Calculated properties

Sr4Ba3O7 (space group Immm, #71), (001) facet, outermost layer a half-occupied layer of BaO, subsurface SrO, from the bulk band edges | HSE06 | ionisation energy 3.8 eV
m-hafnium oxide, Hf-site Sr neighboring O-site N | r2SCAN | (2+/3+) CTL above the VBM 0.37 eV | (3-/-) CTL above the VBM 1.85 eV
BiScSe3 (space group P21/m), (10-2) surface, ending in Se over Se and Sc | r²SCAN+rVV10 | specific surface energy 0.5 J/m²
Cd2OSe (space group I-42d, #122), Cd-site Co | r²SCAN with HSE06 band edges | ZPL energy for hole capture by the 0 charge state 0.63 eV | relaxation energy for hole capture in charge state 0 0.38 eV | mean phonon energy ħω for hole capture at q = 0 45 meV | Huang–Rhys factor (lower bound) for hole capture in the 0 charge state 8.5 | crossing-point barrier for nonradiative multiphonon hole capture by the center in charge state 0 0.04 eV
Eu2SiN3 (space group Cmce), (001) surface, ending in N over Eu | r2SCAN | displacement of surface nitrogen atoms away from the middle of the slab -0.15 Å
TiNiSi-type LaPtSn (space group Pnma), (101) surface, ending in La over LaPt | r2SCAN | directionally averaged tensile surface stress 0.4 N/m
MgZn2-type Mg2Ba, (10-11) facet, outermost layer Mg, subsurface Mg and Mg | r2SCAN | electron work function 2.8 eV
Ba2CrNbO6 (space group P63/mmc), (10-12) surface, ending in half a plane of O over Nb | r²SCAN+U | energy of occupied surface states above the valence band maximum 1.39 eV | energy separation of unfilled surface states below the conduction-band bottom 0.21 eV | directionally averaged tensile surface stress -0.2 N/m
Cd5OS4 (space group I-4m2, #119), O-site N | r²SCAN with HSE06 band edges | ZPL energy for hole capture by the -1 charge state 1.58 eV | relaxation energy for hole capture in charge state -1 0.45 eV | mean phonon energy ħω for hole capture at q = -1 25 meV | Huang–Rhys factor (lower bound) for hole capture in the -1 charge state 17.9 | crossing-point barrier for nonradiative multiphonon hole capture by the center in charge state -1 0.72 eV | free-to-bound emission peak (radiative hole capture, initial q = -1) 1.14 eV
MgKP3O9 (space group P-6c2, #188), vacancy on the Mg sublattice | r²SCAN with HSE06 band edges (remark: further charges may be stable) | unpaired-electron count n_unp at a net charge of -1 1 | unpaired-electron count n_unp at a net charge of -2 0.00
ZnMg3O4 (space group P4/mmm, #123), Zn-site Al | r²SCAN with HSE06 band edges | (0/+) CTL below the CBM 0.03 eV
hexagonal diamond Si (space group P63/mmc), Ga on Si's site, in the growth that favours it most | r²SCAN with HSE06 band edges | defect formation energy of the 0 charge state for EF at the valence band edge 0.77 eV | defect formation energy of the -1 charge state for EF at the valence band edge 0.81 eV
BeCd3Te4 (space group I-42m, #121), Te-site F | r²SCAN+rVV10 with HSE06 band edges | ZPL energy for hole capture by the 0 charge state 1.41 eV | relaxation energy for hole capture in charge state 0 1.05 eV | mean phonon energy ħω for hole capture at q = 0 17 meV | Huang–Rhys factor (lower bound) for hole capture in the 0 charge state 60.5 | crossing-point barrier for nonradiative multiphonon hole capture by the center in charge state 0 0.03 eV
B1 calcium sulfide, Ca interstitial, in the growth that favours it most | r²SCAN with HSE06 band edges (remark: further charges may be stable) | defect formation energy of the +2 charge state for EF at the valence band edge -1.29 eV | defect formation energy of the +1 charge state for EF at the valence band edge 1.92 eV | defect formation energy of the 0 charge state for EF at the valence band edge 5.29 eV
GaAlSb2 (space group R3m), Sb on Al's site, in the growth that favours it most | r²SCAN+rVV10 with HSE06 band edges | defect formation energy of the +2 charge state for EF at the valence band edge 0.56 eV | defect formation energy of the +1 charge state for EF at the valence band edge 1.02 eV | defect formation energy of the 0 charge state for EF at the valence band edge 1.89 eV | defect formation energy of the -1 charge state for EF at the valence band edge 3.18 eV | defect formation energy of the -2 charge state for EF at the valence band edge 4.44 eV
InBa6N (space group C2/m, #12) | r²SCAN+rVV10 | saturation magnetic polarisation Js 0.069 T | spin polarization at the Fermi level 85 %
tetragonal spinel manganese orthotitanate, (100) facet, outermost layer a half-occupied layer of O, subsurface 2 Mn, from the bulk band edges | HSE06 | E_vac − E_CBM 1.9 eV
wurtzite-derived cadmium germanium nitride, Ge interstitial | HSE06 (remark: further charges may be stable) | (0/+) CTL above the VBM 2.25 eV | (0/+) CTL below the CBM 0.02 eV
SrAu2O4 (space group I41/a), N on O's site | r²SCAN with HSE06 band edges | photoluminescence linewidth at 300 K for recombination of a valence-band hole with the defect in charge state -1 0.33 eV
Ca9CdO10 (space group C2/m), Ca on Cd's site, in the growth that favours it most | r²SCAN with HSE06 band edges (remark: further charges may be stable) | formation energy with the Fermi level at midgap 0.00 eV
disilicon dinitride oxide (space group Cmc21, #36), Ca hopping between interstitial positions, orthorhombic, +2 charge state | r2SCAN | [0 0 1] migration barrier 1.03 eV
SnAl2Ba3Si (space group Imm2, #44), (011) facet, outermost layer Ba, subsurface Si and, on the other side, outermost layer Ba, subsurface Ba and Sn | r2SCAN | mean surface energy γ 0.76 J/m² | directionally averaged mean tensile surface stress f 0.6 N/m
bixbyite In2O3 (space group Ia-3), C on O's site next to Sn on In's site | HSE06 (remark: C_O–Sn_In(+7) has rearranged away from the named sites; C_O–Sn_In(+7) may not be converged; shallow levels aren't counted) | highest thermodynamically stable charge state 7 e
V3GaO8 (space group Cm, #8), (010) facet, outermost layer V3GaO8, subsurface V3GaO8 | r²SCAN+U | m_loc of the uppermost V sites 0.75 μB
lithium hexahydridoplatinate(IV) (space group Fm-3m, #225), vacancy on the H sublattice, in equilibrium with the phases into which the crystal would decompose | r²SCAN with HSE06 band edges | defect formation energy of the +1 charge state for EF at the valence band edge -1.46 eV | defect formation energy of the 0 charge state for EF at the valence band edge 1.02 eV | defect formation energy of the -1 charge state for EF at the valence band edge 4.08 eV
Ti3ZrSb4 (space group R3, #146), (11-20) facet, outermost layer a half-occupied layer of Sb, subsurface TiSb and, on the other side, outermost layer a half-occupied layer of Sb, subsurface Sb and ZrSb | r2SCAN | mean surface energy γ 1.14 J/m² | directionally averaged mean tensile surface stress f 2.2 N/m
WSrON2 (space group P1, #1), hole self-trapping | r2SCAN (remark: no self-trapped carrier was found) | self-trapping energy EST 0.00 eV
strontium orthostannate (space group Cmce, #64), H in an interstitial position, in the growth that favours it most | r²SCAN with HSE06 band edges | formation energy with the Fermi level at midgap 0.47 eV
Ca4AsPO (space group I4mm), Co on Ca's site, site 4b at 0 0.5 0.17 | r²SCAN with HSE06 band edges (remark: further charges may be stable) | emission linewidth at 300 K for electron capture by the 0 charge state 0.41 eV
RuYB2 (space group Pnma, #62), (100) facet, outermost layer Y, subsurface 2 B | r2SCAN | electron work function 2.7 eV
ZnCu2SiTe3S (space group Cm, #8), (11-1) facet, outermost layer Cu, subsurface Te, from the bulk band edges | r2SCAN | E_vac − E_CBM 4.5 eV
B1 magnesium oxide, Mg-site Sc neighboring Mg-site Al | HSE06 (remark: at or just beyond a band edge in HSE06) | (0/+) CTL above the VBM 6.78 eV | (0/+) CTL below the CBM -0.24 eV